Simulation summary

(11-21) twin boundary of WC-structure TaN doped with Al on an interstitial site, A = 0.66 nm² per solute
functional: r2SCAN meta-GGA
remark: not checked against measurements; the host has moments that may be an artifact
Δ(2γ_int) per solute atom in the Rice-Wang model, solute at its most stable site on either fracture surface (negative = embrittling): -4.35 eV
change in work of separation per area, solute in the most favourable surface site on either side of the fracture: -1.06 J m⁻²
E_seg^FS (interstitial in bulk TaN → lowest-energy site on either fracture surface, negative = bound): -10.06 eV

amorphous Si3N4 with 4.3 NH2 and 4.3 NH per nm², etch step (*N)3Si(NH2) + HF(g) + NH3(g) → (*N)2SiF(NH2) + *NH + NH3(g) (HF breaking the Si-N back bond, with NH3 as the proton's relay), at the Si that starts bonded to N at 1.73, N at 1.73, N at 1.79 and N at 1.79 Å, whose 1.79 Å bond breaks, 1.16 nm² cell
functional: r2SCAN+rVV10
remark: not checked against measurements; a better way to the gas may need less; its edge-sharing tetrahedra may be unusually reactive; one patch of a glass that a learned potential made; one site of one small amorphous model; other bonds change too; the product has a lower form; the surface is metastable, as it has a lower form
desorption energy of the gas-phase product: 0.35 eV

reaction (EtCp)* → cyclo[C(CHCH3)CHCHCHCH]* + H* on Al-terminated Ni2Al3(10-11)
functional: harmonic transition-state theory on r2SCAN+rVV10//rev-vdW-DF2
remark: the same calculation in rev-vdW-DF2 missed its lab check on barriers
log10(kf/s⁻¹) at 200 °C: 2.8
log10(kf/s⁻¹) at 300 °C: 4.6
log10(kf/s⁻¹) at 400 °C: 5.9
log₁₀(k_−1/s⁻¹), reverse step, per site with θ = 1 for each reacting adsorbate, T = 300 °C: -0.3

zinc blende gallium monoarsenide in F-43m, No. 216, interstitial N diffusion, path: the lowest for long-range travel, charge -1
functional: HSE06 hybrid DFT
remark: the same calculation in r2SCAN missed its lab check
minimum eigenvalue of ΔPij = Pij(saddle) − ⟨Pij(ground state)⟩, averaged over orientations, P being the elastic dipole tensor (positive for expansion): -3.4 eV
intermediate principal component of the activation elastic dipole, saddle point minus orientation-averaged ground state (positive if it expands the crystal): 3.4 eV
max. principal value of the migration dipole tensor, transition state minus orientational average of the ground state (> 0 for expansion): 4.8 eV

gaseous GaOF, name: fluorooxogallium
functional: G0W0@ωB97X-D3(BJ)//ωB97X-D3(BJ)
remark: not checked against measurements
electron binding energy of occupied level 8, numbered downward from the highest with degenerate levels taken together: 37.4 eV

ditantalum carbide (Ta2C) in P-3m1, No. 164, solute In atoms, rich limits from the elemental reference phases or the onset of spontaneous vacancy formation, neglecting secondary compound phases
functional: optB86b-vdW on r2SCAN geometries
remark: not checked against measurements
activation energy for interstitial diffusion at equilibrium under Ta-rich conditions, referenced to the most stable site: 8.30 eV
activation energy for interstitial diffusion at equilibrium under C-rich conditions, referenced to the most stable site: 9.30 eV

gas-phase dissociative electron attachment e⁻ + AlMe2(NC4H8) → AlMe(NC4H8)⁻ + CH3, ligand: pyrrolidino
functional: CCSD(T)//ωB97X-D3(BJ)
remark: not checked against measurements
thermodynamic threshold (T = 0 K): 2.47 eV

clean RuO2(110), ordered monolayer of the thiol C6H6S (R-SH → RS* + H*, R = phenyl, H* on a surface anion), 3.4 molecules/nm², 2 per cell
functional: rev-vdW-DF2
remark: not checked against measurements; r2SCAN+rVV10's magnetism here may be an artefact; without spin, though the layer may be magnetic
reaction energy per molecule relative to the uncoated surface and gas-phase molecules (negative = favorable): -2.25 eV
grafting energy per unit area from the vapour onto the ungrafted surface (negative = favourable): -7.6 eV/nm²

amorphous SiO2 with one OH group to six Si (modelled as Si36O75H6), reaction Si-O + H2S → Si-SH + H-O of one molecule with one Si-O bond, mean over 3 typical bonds
functional: rev-vdW-DF2 on r2SCAN+rVV10 geometries
remark: the same calculation in r2SCAN+rVV10 missed its lab check on reaction energies; the glass is a bond-switching model; at some sites the attacked bond doesn't fully break
reaction energy ΔE referenced to the isolated molecule and the bare glass, negative if favorable: 1.44 eV

amorphous indium gallium oxide with an atomic In:Ga ratio of 3:1, O atom (of those within 4 Å) whose 1s level changes most at an O vacancy (charge +2)
functional: r2SCAN with a full core hole
remark: such values missed their lab check; a learned potential made the glass; some sites aren't minima in HSE06; some sites include a lasting rearrangement of the glass
dispersion (1 s.d.) of oxygen K-edge X-ray absorption centroids across 35 sites: 0.29 eV
centre of gravity of the oxygen K-edge absorption spectrum in the range 528–548 eV (broadened by 1 eV, calibrated to the experimental ZnO peak), mean for the 7 sites with 2 In and 1 Ga nearest neighbours: 538.51 eV
centre of gravity of the oxygen K-edge absorption spectrum in the range 528–548 eV (broadened by 1 eV, calibrated to the experimental ZnO peak), mean for the 6 sites with 2 In and 2 Ga nearest neighbours: 538.47 eV
normalized first moment of the O K-edge absorption spectrum over 528–548 eV (1 eV broadening, calibrated to the measured ZnO peak, 6-site average for O bound to 3 In): 538.30 eV
centre of gravity of the oxygen K-edge absorption spectrum in the range 528–548 eV (broadened by 1 eV, calibrated to the experimental ZnO peak), mean for the 6 sites with 3 In and 1 Ga nearest neighbours: 538.25 eV
normalized first moment of the O K-edge absorption spectrum over 528–548 eV (1 eV broadening, calibrated to the measured ZnO peak, 8-site average for O bound to 4 In): 538.06 eV

amorphous indium zinc oxide with an atomic In:Zn ratio of 2:1, In atom (with a share of the trapped electrons; neighbours O at 2.07, 2.11 and 2.15 Å; nearest metal In at 2.94 Å; 3.76 Å from the defect) at an O vacancy holding one H (charge -1; as H on metal; the missing O was bonded to 3 In and 1 Zn; nearest metals In at 1.8 Å, In at 2.3 Å, Zn at 2.7 Å, In at 3.7 Å and In at 3.8 Å)
functional: LAK ΔSCF on r2SCAN geometries
remark: not checked against measurements; a learned potential made the glass; it may ionize in a larger cell; metals trap two of the electrons, and in HSE06 such forms are almost never as stable as charge +1; without the cell's charged background, about 0.2 eV higher per unit of positive charge
ΔEB(In 3d) with respect to the pristine-film In average: -0.65 eV

c-elemental silicon, substitutional Au atom neighboring a substitutional Te atom, charge +1, spin 1, about C3v symmetry, nucleus: Si with 4 Si at 2.35 to 2.36 Å, 7.71 Å from the atom with the most spin, mean of 6 alike
functional: r2SCAN on HSE06 geometries
remark: the ground state is unsure
spin density integrated over the atom's Voronoi cell: 0.016 electrons

hydrogen diffusion from below toward the Ru(10-10) surface, Γ_H = 14.4 nm⁻² (10 atoms per cell), only the most weakly bound adatom moves, most stable site 2.15–4.3 Å deep → most stable site 0–2.15 Å deep, over-the-barrier only (no tunneling)
functional: RPBE + harmonic transition-state theory on rescaled rev-vdW-DF2 geometries and vibrations
remark: not checked against measurements
log10 k (k in s⁻¹) at 200 °C: 4.4
log10 k (k in s⁻¹) at 300 °C: 5.9
log10 k (k in s⁻¹) at 400 °C: 7.0

CuAu-I ordered InGaAs2 in P-4m2, interstitial Br, an ordered alloy, in the lowest form on its migration path
functional: r2SCAN meta-GGA
remark: a rival form or path lies close; not checked against measurements
relaxation volume for q = +1, EF at the VBM: 30.9 Å³
defect relaxation volume in charge state +1 at EF = E_CBM: 46.3 Å³

Li on Ru's site in amorphous Ru50Zr50, mean over sites
functional: RPBE on r2SCAN geometries
remark: the same calculation in r2SCAN missed its lab check; a learned potential made the glass; some hops end in hardly any well; sites were chosen for an easy hop of the host's atom
ΔEa vs Ru self-diffusion, vacancy hop (barrier difference − binding): -0.32 eV

one Zr atom on free-standing monolayer 1H-MoSe2 with two neighbouring empty Se columns
functional: rev-vdW-DF2 on r2SCAN+rVV10 geometries
remark: the same calculation in r2SCAN+rVV10 missed its lab check; at its deepest site the atom has taken the place of one Mo, which it pushed off
depth of the deepest binding site below the free-atom energy (positive if bound): 6.99 eV
most favourable site energy, adatom on the perfect sheet taken as zero: -4.42 eV

gaseous Hf(SiH3)(NMe2)3⁻, doublet, anion of: tris(dimethylamido)(silyl)hafnium
functional: ωB97X-D3(BJ)
remark: the ion is at best metastable
zero-point energy: 7.220 eV

amorphous SiO2 with 1.4 × 10¹⁴ free OH groups/cm², etch step (*O)2SiF2 + HF(g) + NH3(g) → (*O)SiF3 + *OH + NH3(g) (HF breaking the Si-O back bond, with NH3 as the proton's relay; once the site has reacted with 1 HF), Si site with initial bond lengths Si-F 1.58, 1.58 Å and Si-O 1.59, 1.60 Å, breaking the 1.60 Å bond, 1.45 nm² cell
functional: rev-vdW-DF2//r2SCAN+rVV10
remark: not checked against measurements; a better way to the gas may need less; one patch of a glass that a learned potential made; one site of one small amorphous model; the surface is metastable, as it has a lower form
desorption energy of the gas-phase product: 0.69 eV

osmium monosilicide (OsSi) in Pm-3m, No. 221, self-supporting film (orientation (100), thickness 3.09 nm), 21-atomic-layer slab with two Si-terminated surfaces
functional: PBEsol on rescaled r2SCAN geometries
remark: not checked against measurements
excess energy with respect to bulk at 0 K with diamond-cubic silicon as the reference for surplus atoms: 0.113 eV per atom
excess energy per unit nominal surface area at 0 K with diamond-structure silicon as the reference for surplus atoms: 2.20 J m⁻²

cubic yttrium sesquioxide in Ia-3, No. 206, Zn-for-Y substitution, on Y bonded to 6 O at 2.28 Å on average, magnetization 3 μB per cell at charge +2 and 2 μB per cell at charge +1, not the lowest-energy form at charge +2
functional: HISS
remark: the same atoms are lower as another defect; such values missed their lab check
vertical PL energy, conduction band electron captured by the defect at q = +2: 4.46 eV

Re in P63/mmc, free-standing 0.65 nm diameter [0001] nanowire, 10 atoms per repeat
functional: r2SCAN meta-GGA
proportion of bulk bonds up to 3.29 Å long missing from the unrelaxed as-cut structure: 40 %
fraction of undercoordinated atoms in the ideal bulk-cut structure: 100 %

amorphous gallium zinc oxide with an atomic Ga:Zn ratio of 2:1, O atom (bonded to 2 Ga and 2 Zn; 3.65 Å from the defect) at interstitial H (charge -1; as H on metal; nearest metals Ga at 1.6 Å, Ga at 2.7 Å, Zn at 2.8 Å, Zn at 3.0 Å and Ga at 3.0 Å)
functional: r2SCAN meta-GGA
remark: such values missed their lab check; a learned potential made the glass; usually not the lowest form at this charge; includes a lasting rearrangement of the glass; the sign means little, as η is near 1
¹⁷O NMR quadrupolar coupling parameter C_Q: 3.45 MHz
electric field gradient asymmetry parameter: 0.97

wurtzite GaN in P63mc, Mn on Ga's site next to a vacancy of Ga, charge +2, spin 5/2, about Cs symmetry
functional: HSE06 hybrid DFT
remark: a state with opposed spins is lower; the ground state is unsure
N↑ − N↓ summed over all Ga atoms: 0.07 electrons
N↑ − N↓ summed over all Mn atoms: 2.21 electrons
N↑ − N↓ summed over all N atoms: 2.72 electrons

sapphire (aluminum(III) oxide), Ga-for-Al substitution neighboring a La-for-Al substitution, charge +2, spin 1, about C1 symmetry, nucleus: O with 4 Al at 1.87 to 2.24 Å and 1 O at 2.11 Å, 7.3 Å from the atom with the most spin
functional: HSE06 hybrid DFT
integrated p spin density inside the atomic PAW sphere: 0.479 electrons